Calculated properties

Formula  Symmetry  Case  Method  Remark  Result
amorphous phase of ZnSnO<sub>3</sub>  -  reaction Sn-O + H2 → Sn-H + H-O of one molecule with one Sn-O bond, one 1.96 Å bond, chosen for its low-lying saddle point, between the attacked Sn (bonded to 5 O) and the leaving O (bonded to 2 Zn and 1 Sn, at 104° and 124° to the bond)  PBE0-D3(BJ) on r2SCAN+rVV10 geometries  not checked against measurements; a learned potential made the glass; the search is unsure in glasses with a metal; the energy may include a settling of the glass  initial-state energy (molecule next to the bond) referenced to the free gas and the bare glass 0.67 eV
Ga<sub>2</sub>O<sub>3</sub> (amorphous)  -  O atom (bonded to 3 Ga; 3.45 Å from the defect) at an O vacancy holding two H (charge +2; as one H on metal and a hydroxyl; the missing O was bonded to 3 Ga; nearest metals Ga at 1.9 Å, Ga at 2.3 Å, Ga at 2.5 Å, Ga at 2.7 Å and Ga at 2.9 Å)  r²SCAN  not checked against measurements; a learned potential made the glass; without the cell's charged background, about 0.2 eV higher per unit of positive charge; with the core hole its sign may differ  initial-state chemical shift of the O 1s binding energy from its mean in the defect-free film 0.57 eV; initial-state ΔBE(O 1s) vs. the same atom without the defect 0.30 eV
an O vacancy with added N near the interface of amorphous La2O3 on amorphous SiO2  -  1.8 Å into the amorphous La2O3 from interface 1  HSE  one site in one model; a metastable level; this method missed its lab check  (0/-1) charge transition level above the a-La<sub>2</sub>O<sub>3</sub> VBM 1.99 eV
non-crystalline InGaZnO<sub>4</sub> carrying 6.9 OH per nm² of surface  -  C atom (in C6H16HfN2; bonded to 3 H and C; 0.6 Å below the adsorbate-free surface's top heavy atom) of the adsorbed product of the step O-H* + O-Hf(NEtMe)3* → (O)2Hf(NEtMe)2* + HNEtMe (earlier: Hf(NEtMe)4 binds at O-H and loses NEtMe as HNEtMe), adsorption density 0.86 nm⁻²  PBEsol ΔSCF on r2SCAN+rVV10 geometries  its lab check passed, but had no case like this; one small patch, and a learned potential made the glass; the surface is metastable, as it has a lower form; the product may have lower forms  C 1s binding energy (referenced to the vacuum level of the adsorbate-free surface, calibrated to one measured line) 289.45 eV
SiO<sub>2</sub>(101) (α-cristobalite, 4.9 single silanols/nm²)  -  band of the Mo-O stretch of O bonded to Mo (one mode per cell) at the reacting site before the step O-MoOCl3* + H → O-MoOCl2* + HCl (earlier: MoOCl4 binds at O-H and loses Cl as HCl), A<sub>cell</sub> = 1.6 nm²  rev-vdW-DF2  such values missed their lab check in r2SCAN+rVV10  harmonic normal-mode frequency 1019 cm⁻¹
pristine TiN(100)  -  surface Ti atom (bonded to 5 N, and to O of the adsorbate; 0.1 Å above the adsorbate-free surface's top heavy atom) beside intact adsorbed SOCl2, adsorption density 0.86 nm⁻²  r2SCAN ΔSCF on r2SCAN+rVV10 geometries  its lab check passed, but had no case like this; partly dissociated, with a bond stretched by over 18%; at best metastable, as a reacted form is lower  Ti 2p3/2 CLS relative to the substrate component 0.48 eV; initial-state part of BE(Ti 2p3/2) − BE(substrate Ti 2p3/2) 0.46 eV; final-state contribution to the Ti 2p3/2 core-level shift relative to the substrate peak 0.02 eV
reaction Me-amd* → CH3CNCH3* + CH3N* on Co/Si-terminated CoSi2(110)  -  Me-amd: N,N'-dimethylacetamidinate  optB88-vdW//rev-vdW-DF2  the same calculation in rev-vdW-DF2 missed its lab check  energy barrier for the surface reaction from the adsorbed initial state 0.75 eV
α-aluminum(III) oxide  -  carbon–vacancy defect pair (CO–VO), total magnetic moment 0 μB for q = 0 and 1 μB for q = -1  DD-r2SCAN  -  generalised configuration coordinate offset ΔQ between the 0 and -1 charge states 2.02 amu^½ Å; largest atomic displacement between the 0 and -1 charge states 0.21 Å
the reaction (CH3)2NNH2* → CH3N(CH2)NH2* + H* on Ru(0001) precovered with 3.1 Me-amd per nm²  -  1.59 nm² cell, Me-amd: N,N'-dimethylacetamidinate  r2SCAN+rVV10//rev-vdW-DF2  the same calculation in rev-vdW-DF2 missed its lab check on clean surfaces' barriers; any barrier to entering the layer is left out  E<sub>TS</sub> − E(gas-phase reactant) -0.06 eV
gaseous SnCl4(PH3)⁻  -  doublet, in loosely held pieces, anion of: tetrachloro(phosphine)tin  ωB97X-D3(BJ)  -  E<sub>ZPE</sub> 0.798 eV
the reactant complex of the gas-phase ligand exchange Al(CH3)2Cl + SiH(CH3)3 → AlH(CH3)2 + SiCl(CH3)3  -  singlet  ωB97X-D3(BJ)  -  r_Al–Cl (bond cleaved in the reaction) 2.14 Å; aluminum-chlorine bond order from Mayer analysis for the bond that the reaction breaks 1.02; r_Si–H (bond cleaved in the reaction) 1.52 Å; silicon-hydrogen bond order from Mayer analysis for the bond that the reaction breaks 0.70; Al–H distance (bond formed in the reaction) 1.89 Å; Mayer bond order of the new Al–H bond made by the reaction 0.22
outward diffusion of H at the Si/Ti-terminated C54-TiSi2(131) surface  -  axes a < b < c, the most weakly bound atom of an adsorbed layer of 9.5 H atoms/nm² (7 per cell), with the others left on the surface, from its most stable site 2.15 to 4.3 Å deep to that up to 2.15 Å deep, no tunneling  RPBE + harmonic transition-state theory on rescaled rev-vdW-DF2 geometries and vibrations  not checked against measurements  common logarithm of the first-order rate constant (s⁻¹) at 200 °C 8.2; common logarithm of the first-order rate constant (s⁻¹) at 300 °C 9.0; common logarithm of the first-order rate constant (s⁻¹) at 400 °C 9.6
4H-carborundum  -  substitutional palladium on the silicon site (PdSi), 4H polytype, charge -1, spin 3/2, on the hexagonal site of Si, about C3v symmetry, nucleus: C with 4 Si at 1.87 to 1.89 Å, 4.77 Å from the atom with the most spin, mean of 6 alike  r2SCAN on HSE06 geometries  in a test radical the isotropic part was over 25% off the all-electron value  isotropic ¹³C hyperfine coupling constant 6.08 MHz; dipolar ¹³C hyperfine coupling constant T (A∥ = a<sub>iso</sub> + 2T) 1.21 MHz
MgZnO<sub>2</sub>, Pmc2₁ phase, with 6.25% of Zn replaced by Mo (1.3 × 10^21 cm^-3)  -  ordered alloy, periodic array of neutral dopants, at the undoped r2SCAN lattice, site symmetry 1, no spin-orbit coupling  r²SCAN  not checked against measurements; another form is close in energy, and other methods may prefer it; dopant states pin the Fermi level, so the carrier count is an estimate  E<sub>F</sub> − E<sub>C</sub> (rigid-band approximation, undoped host at the same electron concentration) 0.342 eV; D(E<sub>F</sub>) for rigid bands of the pure host at matched electron density 8.3e+20 per eV per cm³
Si(110) surface with all other sites capped by H  -  band of the bend of GeH bonded to Ge and two Si (2 modes per cell) at the reacting site before the step CH3* + H* → CH4(g) (at two bonded surface atoms (Ge-CH3 and Ge-H)), A<sub>cell</sub> = 1.3 nm²  r2SCAN+rVV10  -  lowest harmonic frequency in the band 574 cm⁻¹; ω<sub>harm</sub> (highest mode of the band) 583 cm⁻¹
amorphous InGaO_x (In/Ga = 1/5)  -  O atom (neighbours Ga at 1.80 Å (which has 4 O), Ga at 1.82 Å (3 O); 2.64 Å from the defect) at an O vacancy (charge 0; the missing O was bonded to 1 In and 2 Ga; nearest metals Ga at 1.3 Å, Ga at 1.8 Å, In at 2.4 Å, Ga at 3.3 Å and Ga at 3.6 Å)  r2SCAN with a full core hole  such values missed their lab check; a learned potential made the glass  ΔE<sub>onset</sub> (O K-edge XAS, relative to the same atom without the defect) -1.13 eV; shift in the center of gravity of the O K-edge absorption relative to the same atom without the defect -0.16 eV
aqueous [Y(C6H6O7)(H2O)5]⁺  -  square antiprismatic, singlet, ligand bound by 1 alcohol OH and 2 carboxyl O, protonated at carboxyl O and coordinated alcohol O; ligand, in any protonation state: citrate  B3LYP-D4/C-PCM with no outer waters  -  distance from the Y center to the coordinated carboxyl oxygen 2.300 Å; Y–ligand alcohol OH bond length 2.384 Å; shortest Y–O(water) distance 2.398 Å; length of the longest yttrium–water bond 2.439 Å
amorphous InGaZnO_x (In/Ga/Zn molar ratio 3/2/1)  -  Zn atom (bonded to 5 O; to 4 O without the defect; 3.77 Å from the defect) at interstitial H (charge -1; as a hydroxyl; nearest metals Ga at 2.3 Å, Zn at 2.6 Å, In at 2.7 Å, Ga at 2.7 Å and Ga at 3.0 Å)  r²SCAN  not checked against measurements; a learned potential made the glass; it may ionize in a larger cell; metals trap two of the electrons, and in HSE06 such forms are almost never as stable as charge +1; without the cell's charged background, about 0.2 eV higher per unit of positive charge; with the core hole its sign may differ  initial-state chemical shift of the Zn 1s binding energy from its mean in the defect-free film -0.14 eV; initial-state ΔBE(Zn 1s) vs. the same atom without the defect -0.36 eV
BN (boron nitride)  No. 216  carbon–hydrogen defect pair (C<sub>B</sub>–H<sub>i</sub>), charge -2, C1 but nearly Cs symmetry, local vibrational mode: the 3rd highest of 3, a bend or wag of H across its bond to C  r²SCAN  -  fractional contribution of the defect's hydrogen atom to the kinetic energy of the mode 0.80; fraction of the mode's kinetic energy on a B atom 1.58 Å from the defect's C atom 0.04; fraction of the mode's kinetic energy on an N atom 1.47 Å from the defect's C (larger fraction of 2 such atoms) 0.03; fraction of the mode's kinetic energy on an N atom 1.47 Å from the defect's C (smaller fraction of 2 such atoms) 0.03; angular deviation from ⟨111⟩ of the motion of the hydrogen atom in the defect 8 °
Si<sub>0.5</sub>Ge<sub>0.5</sub>(100)-(2×1):H (one H per dimer atom)  -  etch step (*Ge)(*Si)(*SiH)GeF + HF(g) + H2O(g) → (*Ge)(*SiH)GeF2 + *SiH + H2O(g) (HF breaking the Ge-Si back bond, with H2O as the proton's relay), at the Ge initially bonded to F (1.77 Å), Si (2.40 Å), Si (2.47 Å) and Ge (2.44 Å), breaking its 2.40 Å bond, 1.22 nm² cell  transition-state theory on rev-vdW-DF2//r2SCAN+rVV10  r2SCAN+rVV10 missed its lab check on barriers; one random arrangement of the alloy  decadic logarithm of the barrier-crossing rate constant in s⁻¹ from the adsorbed state at 25 °C -15.1; decadic logarithm of the barrier-crossing rate constant in s⁻¹ from the adsorbed state at 250 °C -3.8; decadic logarithm of the barrier-crossing rate constant in s⁻¹ from the adsorbed state at 600 °C 2.3
reaction Zr(C2H5)CpCl2* + H* → ZrCpCl2* + C2H6* on Al-terminated D023-ZrAl3(110)  -  -  harmonic transition-state theory on RPBE//rev-vdW-DF2  a bond is so stretched that an adsorbate may be little more than its pieces; the barrier may be far too high, as the path may not begin at the reactant's lowest pose; the path may not begin at the reactant's pose  log₁₀(k<sub>1</sub>/s⁻¹), forward step, per site with θ = 1 for each adsorbed reactant, T = 200 °C 5.9; log₁₀(k<sub>1</sub>/s⁻¹), forward step, per site with θ = 1 for each adsorbed reactant, T = 300 °C 7.1; log₁₀(k<sub>1</sub>/s⁻¹), forward step, per site with θ = 1 for each adsorbed reactant, T = 400 °C 8.0
Ta-doped cubic SrTiO<sub>3</sub> (Pm-3m) with 12.5% of the Ti sites substituted (2.1×10²¹ cm⁻³)  -  neutral dopants in a periodic supercell, undoped r2SCAN lattice parameters, without SOC  HSE06 on r2SCAN geometries  not checked against measurements; forms that distort the whole host were lower  E<sub>F</sub> − E<sub>CBM</sub> 0.279 eV
(001) face of bare monoclinic HfO<sub>2</sub>  -  ordered monolayer of the phosphonic acid C11H23O3P (R-PO(OH)2 → RPO3H* + H*, R = undec-10-enyl, H* on a surface anion), molecular coverage 2.53 nm⁻², 2 per periodic cell  rev-vdW-DF2  this kind of calculation missed its lab check; such changes were mostly too negative; the surface may rebuild to a lower form; protons moved, so the layer isn't quite the equation's product; includes a rearrangement of the surface  work function change upon coating (vacuum level shift, no band bending) -1.89 eV
Mg on Ga's site with added H near the interface of Al2O3 on Al0.25Ga0.75N(0001)  -  3.5 Å into the Al0.25Ga0.75N from interface 1, the Ga face, (0001), of Al0.25Ga0.75N against Al2O3  HSE  one site in one model; its depth differs with its charge  total spin magnetisation in charge state 0 0.00 μ_B
bixbyite diindium trioxide  No. 206  aluminum–molybdenum defect pair (AlIn–MoIn), charge +1, spin 1, on the In site with 6 O at a mean 2.18 Å and the In site with 6 O at a mean 2.19 Å, about C1 symmetry, nucleus: In with 6 O at 2.13 to 2.28 Å, 3.31 Å from the atom with the most spin  HSE  the isotropic part lacks core polarization  Fermi contact hyperfine parameter a of ¹¹⁵In 87.6 MHz; ¹¹⁵In anisotropic HF coupling A<sub>aniso</sub> (A∥ = A<sub>iso</sub> + 2A_aniso) 1.13 MHz
Ta<sub>2</sub>C (ditantalum carbide)  No. 164  substitutional rhenium on the tantalum site (ReTa), Δμ<sub>i</sub> ≤ 0 and vacancy E<sub>f</sub> ≥ 0 as the only bounds on the rich limits, no limits from other compounds  r²SCAN  not checked against measurements  Re impurity formation energy in the Ta-rich limit, referenced to bulk Re 1.40 eV; Re impurity formation energy in the C-rich limit, referenced to bulk Re 0.31 eV
Si-O scission of Si(C<sub>6</sub>H<sub>5</sub>)(OH)<sub>2</sub>-OSiH<sub>3</sub> by H2O aided by H<sub>3</sub>PO<sub>4</sub> in water, modelling a low-k film or a silane-derived monolayer  -  3 additional explicit water molecules, 1 M etchant, associative mechanism  ωB97M-V/C-PCM//B3LYP-D4  this method missed its lab check  free energy of the pre-reaction complex with respect to the isolated reactants at 25 °C 33.2 kJ mol⁻¹; ΔG of TS1 for Si-O bond formation at 25 °C with respect to the separate reactants 75.3 kJ mol⁻¹; Gibbs free energy of the first intermediate (adduct) relative to the separated reactants at 25 °C 66.1 kJ mol⁻¹; ΔG(separated reactants → adduct Int2) at 25 °C 91.8 kJ mol⁻¹; product-complex free energy at 25 °C, referenced to the free reactants 35.1 kJ mol⁻¹
amorphous In-Zn oxide (In:Zn = 1:2)  -  O atom (bonded to 1 In and 3 Zn; 2.85 Å from the defect) at interstitial H (charge +1; as a hydroxyl; nearest metals Zn at 2.4 Å, Zn at 2.4 Å, Zn at 2.5 Å, Zn at 2.6 Å and In at 2.8 Å)  HSE06 on r2SCAN geometries  such values missed their lab check; a learned potential made the glass  ¹⁷O quadrupole coupling C_Q (eQV_zz/h) 1.52 MHz
gaseous IrFCl3  -  name: trichlorofluoroiridium  binary-encounter-Bethe (BEB) theory on Hartree-Fock orbitals with an ωB97M-V threshold  not checked against measurements; its ionization threshold is unsure  electron-impact TICS at 12 eV 0.0554 Å²
unmodified nickel (111)  -  ordered monolayer of the amine C10H6F17N (R-NH2 → RNH2*, R = 1H,1H,2H,2H-perfluorodecyl), molecular coverage 2.4 nm⁻², 1 per periodic cell  r2SCAN+rVV10 on rev-vdW-DF2 geometries  this kind of calculation missed its lab check; such changes were mostly too negative  work function shift relative to the uncoated surface -1.09 eV
pristine GaP(110) surface  -  etch step (*Cl)2(*PH)GaCl → the surface without it + GaCl3(g) (GaCl3 leaving; once the site has reacted with 3 HCl), A = 1.25 nm² per surface cell  RPBE//r2SCAN+rVV10  not checked against measurements; no saddle was found  reaction barrier 0.59 eV
wurtzite zinc monoxide  No. 186  nitrogen–sodium defect pair (NO–NaZn), ground-state structure at each charge state q  HSE  not checked against measurements  formation energy change ΔE<sub>form</sub> at the VBM for defect charge +2 and a -1.5% hydrostatic change in cell volume 346 meV; formation energy change ΔE<sub>form</sub> at the VBM for defect charge +2 and a +1.5% hydrostatic change in cell volume -353 meV; change in defect formation energy at -2% biaxial strain in the (001) plane for charge state +2, with the Fermi level at the VBM 516 meV; change in defect formation energy at +2% biaxial strain in the (001) plane for charge state +2, with the Fermi level at the VBM -623 meV; change in defect formation energy at -1% strain under uniaxial stress along [100] for charge state +2, most favorable orientation, Fermi level at the VBM 87 meV; change in defect formation energy at +1% strain under uniaxial stress along [100] for charge state +2, most favorable orientation, Fermi level at the VBM -80 meV